According to HSE, Al on Si's site in Si2N2O (Cmc21) (in its lowest form at each charge) (remark: not checked against measurements) has a relaxation volume ΔV_rel of the +1 charge state, Fermi energy at the valence band edge of 4.9 Å^3 and a V_rel (q = +1, E_F = CBM) of 14.2 Å^3. According to r²SCAN, the Sn vacancy in rutile tin(IV) oxide (P4_2/mnm) (in its lowest form at each charge) (remark: the same atoms are lower as another defect; a doubtful state; the spin is unsure; not checked against measurements) has a defect relaxation volume for q = 0 of 4.6 Å^3, a slope of the defect formation energy versus biaxial strain in the (001) plane (tensile positive) for charge state 0 of -66 meV/%, a dE_f/dε for uniaxial stress ∥ [100] (ε > 0 in tension, q = 0, min. over orientations) of -40 meV/% and a strain derivative of the defect formation energy for uniaxial stress along [100] (tensile strain positive), charge state 0, maximum over defect orientations of 14 meV/%. At the HSE level, interstitial Mn in zinc-blende GaAs (F-43m) (in the lowest form on its migration path) (remark: the same calculation in r2SCAN missed its lab check) shows a relaxation volume ΔV_rel of the +2 charge state, Fermi energy at the valence band edge of 19.3 Å^3 and a V_rel (q = +2, E_F = CBM) of 56.8 Å^3. According to HSE, the complex formed by Hf-site Si and the O vacancy in monoclinic hafnium(IV) oxide (P2_1/c) (in its lowest form at each charge) (remark: not checked against measurements) has a relaxation volume ΔV_rel of the -1 charge state, Fermi energy at the valence band edge of 3.1 Å^3 and a V_rel (q = -1, E_F = CBM) of 3.1 Å^3. According to HSE, a Na interstitial defect in monoclinic gallium sesquioxide (in the lowest form on its migration path) (remark: not checked against measurements) has a relaxation volume ΔV_rel of the +1 charge state, Fermi energy at the valence band edge of 11.2 Å^3 and a V_rel (q = +1, E_F = CBM) of 18.6 Å^3. At the GGA-PBEsol level, Ni-site Ga in CaF2-type nickel disilicide (remark: not checked against measurements) shows a relaxation volume of 13.9 Å^3, a biaxial strain coefficient of the formation energy, (001) plane, tensile strain positive of -80 meV/% and a slope of defect formation energy vs. axial tensile strain, uniaxial stress in the [100] direction of -23 meV/%. At the DD-r2SCAN level, the complex formed by a substitutional Al dopant and a substitutional N dopant in elemental silicon (Si) (in its lowest form at each charge) shows a relaxation volume ΔV_rel of the -1 charge state, Fermi energy at the valence band edge of -14.0 Å^3, a V_rel (q = -1, E_F = CBM) of -11.3 Å^3, a minimum dE_f/dε over defect orientations for biaxial tensile strain in the (001) plane, q = -1, E_F at the VBM of 92 meV/%, a max. slope of formation energy vs. (001) biaxial tensile strain across orientational variants of the defect, q = -1, E_F = VBM of 145 meV/%, a strain derivative of the defect formation energy for uniaxial stress along [110] (tensile strain positive), charge state -1, E_F at the VBM, minimum over defect orientations of -14 meV/% and an upper limit over orientations of the formation energy vs. tensile strain slope, uniaxial stress along [110], charge -1, Fermi energy at the valence band edge of 116 meV/%. According to HSE, Ga-site Co in gallium monophosphide (GaP) (in its lowest form at each charge) (remark: not checked against measurements) has a defect relaxation volume for q = 0 of -3.0 Å^3, a slope of the defect formation energy versus biaxial strain in the (001) plane (tensile positive) for charge state 0 of 19 meV/%, a dE_f/dε for uniaxial stress ∥ [110] (ε > 0 in tension, q = 0, min. over orientations) of -13 meV/% and a strain derivative of the defect formation energy for uniaxial stress along [110] (tensile strain positive), charge state 0, maximum over defect orientations of 31 meV/%. At the r²SCAN level, the V_Ti–H complex in titanium monoaluminide (TiAl) (P4/mmm) (H next to 3 Ti and 2 Al) (remark: run without spin, though r2SCAN would give the crystal moments; rough, from a coarse k-mesh) shows a relaxation volume of -3.1 Å^3. At the GGA-PBEsol level, the complex formed by La-site Ti and the La vacancy in A-type lanthanum sesquioxide (in the lowest form on its migration path) (remark: not checked against measurements) shows a relaxation volume ΔV_rel of the -2 charge state, Fermi energy at the valence band edge of -0.8 Å^3 and a V_rel (q = -2, E_F = CBM) of -1.5 Å^3. According to r²SCAN, interstitial Cl in Pd2Al3 (P-3m1) (remark: a host atom left its site as it relaxed) has a ΔV_rel, 180-site supercell of 16.1 Å^3, a shortest defect–Al distance of 2.19 Å and a Bader charge of the Cl defect atom of -1.08 e. According to GGA-PBEsol, a He interstitial defect in iridium (Ir) (in the lowest form on its migration path) (remark: this method missed its lab check) has a relaxation volume of 7.0 Å^3. According to HSE, P on C's site in 4H-SiC (P63mc) (in its lowest form at each charge) (remark: not checked against measurements) has a relaxation volume ΔV_rel of the +1 charge state, Fermi energy at the valence band edge of 11.5 Å^3, a V_rel (q = +1, E_F = CBM) of 11.9 Å^3, a change in formation energy per unit tensile biaxial strain in the (001) plane for charge state +1 with the Fermi level at the valence band maximum of -334 meV/% and a dE^f/dε under [100] uniaxial tension, charge state +1, E_F = E_V of -132 meV/%. According to HSE, C on N's site next to Li on Al's site in wurtzite AlN (P63mc) (in its lowest form at each charge) (remark: not checked against measurements) has a relaxation volume ΔV_rel of the -2 charge state, Fermi energy at the valence band edge of 7.7 Å^3, a V_rel (q = -2, E_F = CBM) of -6.2 Å^3, a change in formation energy per unit tensile biaxial strain in the (001) plane for charge state -2 with the Fermi level at the valence band maximum of -440 meV/% and a dE^f/dε under [100] uniaxial tension, charge state -2, E_F = E_V of -156 meV/%. According to r²SCAN, Sc vacancy in ScSi (Cmcm) has a ΔV_rel, 96-site supercell of -1.3 Å^3. At the r²SCAN level, O trapped at a vacancy of Ru in RuAl (Pm-3m) (O next to 2 Al and 3 Ru) (remark: rough, from a coarse k-mesh) shows a relaxation volume of 5.6 Å^3.